First-principles data

Compound; Symmetry; Theory; Bulk modulus K [GPa]
BaGeLa2S2; P-3m1; r2SCAN meta-GGA; 56
Hf3Po2Ti; P4mm; r2SCAN+D4; 47
Al16O23; P1; r2SCAN+rVV10; 227
LiO3Te; R3; r2SCAN+rVV10; 78